DFT results

Q: What does hybrid DFT (HSE06) give for KYTi2O6 in C2/c?
A: The calculated band gap is 5.72 eV.

Q: What does DFT (r2SCAN) give for CeEuAgSi3 in Fmmm?
A: The calculated band gap is 0.00 eV.

Task: estimate the DFT (r2SCAN) result for Au2Ag3La4 in P-3m1.
Answer: DOS at the Fermi level 0.71 per eV per atom

Q: What does DFT (r2SCAN) give for InLa2N3 in C2/c?
A: The elastic tensor component C11 is 112 GPa, the elastic tensor component C12 is 75.5 GPa, the elastic tensor component C13 is 64.3 GPa, the elastic tensor component C22 is 218 GPa, the elastic tensor component C23 is 66.9 GPa and the elastic tensor component C33 is 148 GPa.

Q: What does r²SCAN+rVV10 give for RbGaS2 in C2/c?
A: The electron m* at 3° relative to the a–b plane normal is 0.51 mₑ and the effective electron mass m*e (⊥ to that direction) is 0.28 mₑ.

Task: estimate the r²SCAN+rVV10 result for PdTaF6 in C2/m.
Answer: mean atomic volume 14.5 Å³ per atom

Q: What does DFT (r2SCAN) give for Sn2InCa in P4/mmm?
A: The reflectivity at 450 nm is 76 %, the reflectivity at 550 nm is 77 %, the reflectivity at 633 nm is 78 % and the reflectivity at 650 nm is 79 %.

Q: What does DFT (r2SCAN) give for Sn4Ir3 in R-3m?
A: The enthalpy of formation is -0.24 eV per atom.

Q: What does DFT (r2SCAN) give for RuCs2O4 in Pnma?
A: The mean atomic volume is 22.6 Å³ per atom.

Task: estimate the DFT (r2SCAN) result for Rh5PtGa6 in Immm.
Answer: DOS at EF with SOC 0.29 per eV per atom

Task: estimate the DFT (r2SCAN) result for Rh3Ni3Ta2 in Pmmm.
Answer: average Bader volume of Ta 12.3 Å^3, average Bader volume of Ni 11.7 Å^3 and average Bader volume of Rh 15.5 Å^3

Task: estimate the DFT (r2SCAN) result for YMgPd2 in P4/mmm.
Answer: principal EFG component Vzz at the Pd site -1.38 ×10²¹ V/m², quadrupole asymmetry parameter for palladium 0.00, unsigned quadrupole coupling constant (QCC) of Pd 22.1 MHz and position of the highest-frequency peak in the palladium NQR spectrum 6.63 MHz